the (101̄0) In₃Al₃SbP₂As₃ surface (P31m) (6.2 Å slab) was studied in r²SCAN, where its E_surf equals 0.67 J/m^2.

Within PBEsol, the (100) SrFe₂O₃ surface (Cmmm) (7.7 Å slab) is found to have an E_surf of 0.84 J/m^2.

Within PBE+D3, the (11-20) surface of LiGaAsI (R3m) (10.4 Å film) (remark: doubtful: it includes the strain energy of another functional's geometry) is found to have an E_surf of 0.48 J/m^2.

the (110) pyrite-type IrO₂ surface (6.9 Å slab) was studied in vdW-DF2 (remark: doubtful: it includes the strain energy of another functional's geometry), where its E_surf equals 2.00 J/m^2.

the (001) HfZr₂N₃ surface (Immm) (9.6 Å slab) was studied in PBEsol, where its E_surf equals 2.77 J/m^2.

The (11-20) surface of TiMoN2 (P-6m2) (7.2 Å film) was studied in PET-MAD-S 1.6 (machine-learned potential), where its E_surf equals 2.34 J/m^2.

the (010) ordered Sn₀.₅Si₀.₅O₂ surface (P2₁/c) (9.1 Å slab) was studied in PBEsol, where its E_surf equals 1.11 J/m^2.

The (100) surface of CsAgF3 (I4/mcm) (12.6 Å film) was studied in WC (remark: doubtful: it includes the strain energy of another functional's geometry), where its E_surf equals 0.35 J/m^2.

the (010) CdHg₂Zn₃Se₆ surface (Cm) (19.0 Å slab) was studied in MACE-MPA-0 (machine-learned potential), where its E_surf equals 0.15 J/m^2.

Within LDA, the (110) surface of Ti2Nb5 (C2/m) (13.5 Å film) (remark: doubtful: it includes the strain energy of another functional's geometry) is found to have an E_surf of 2.42 J/m^2.

Within PBEsol, the (100) surface of In2AlP2Sb (Imm2) (10.5 Å film) is found to have an E_surf of 0.59 J/m^2.

the (100) Al₂BN₃ surface (Cmc2₁) (8.9 Å slab) was studied in PBE, where its E_surf equals 2.59 J/m^2.

In experiments on In (I4/mmm), the mean surface energy is 0.674 J/m² (high temperature, near melting point). Within PBEsol, the (001) In surface (I4/mmm) (11.2 Å slab) is found to have an E_surf of 0.50 J/m^2.

Within PBE, the (110) SrCa₂F₆ surface (Immm) (13.0 Å slab) is found to have an E_surf of 0.34 J/m^2.

the (110) cubic VFeSb surface (10.1 Å slab) was studied in PBEsol (remark: doubtful), where its E_surf equals 2.17 J/m^2.

Within PBEsol, the (100) WMoGe₂Si₂ surface (C2/m) (12.0 Å slab) is found to have an E_surf of 2.19 J/m^2.